Computed values

fluorite-structured CoSi2(100)-Si surface with 1 F adatom/cell, in-plane cell area 113 Å² by r²SCAN + Boltzmann transport (remark: this method missed its lab check on pure metals; the bare face reconstructs in this cell) -> drift-momentum loss fraction 1 − p on electron scattering (specular = 0) 0.661, dρ/d(1/t) per surface in the thick-film limit 10.83 μΩ cm nm, diffuse-scattering cross-section of a single defect 3.3 Å², Δ(ρt)/n_d with n_d in nm⁻² (clean surface as reference) 0.54 μΩ cm nm
aluminum-terminated (001) face of theta-phase CuAl2 after adsorption of one chlorine atom per cell, in-plane cell area 144 Å² by LAK + Boltzmann transport (remark: the same calculation in r2SCAN missed its lab check on pure metals) -> drift-momentum loss fraction 1 − p on electron scattering (specular = 0) 0.263, dρ/d(1/t) per surface in the thick-film limit 5.32 μΩ cm nm, diffuse-scattering cross-section of a single defect 12.0 Å², Δ(ρt)/n_d with n_d in nm⁻² (clean surface as reference) 2.44 μΩ cm nm
hexagonal close-packed Ru(11-20) with randomly deposited, annealed O at an areal density of 16.3 atoms/nm², mean of 2 realizations, slab cross-section 80 Å² by r²SCAN + Boltzmann transport (remark: this method missed its lab check) -> drift-momentum loss fraction 1 − p on electron scattering (specular = 0) 0.787, ⟨Δρ·d⟩ per surface, average over current directions, thick film 6.06 μΩ cm nm, surface-scattering contribution to the resistivity–thickness product per surface, thick-film limit, current along [0001] 3.54 μΩ cm nm, surface-scattering contribution to the resistivity–thickness product per surface, thick-film limit, current along [1-100] 8.59 μΩ cm nm
D513 Cu2Al3(11-20) with one adsorbed F atom per cell, in-plane cell area 142 Å² by r²SCAN + Boltzmann transport (remark: this method missed its lab check on pure metals; a wider cell would probably scatter more) -> drift-momentum loss fraction 1 − p on electron scattering (specular = 0) 0.428, ⟨Δρ·d⟩ per surface, average over current directions, thick film 12.15 μΩ cm nm, surface-scattering contribution to the resistivity–thickness product per surface, thick-film limit, current along [0001] 15.92 μΩ cm nm, surface-scattering contribution to the resistivity–thickness product per surface, thick-film limit, current along [1-100] 8.33 μΩ cm nm, diffuse-scattering cross-section of a single defect 17.2 Å², Δ(ρt)/n_d with n_d in nm⁻² (clean surface as reference) 4.90 μΩ cm nm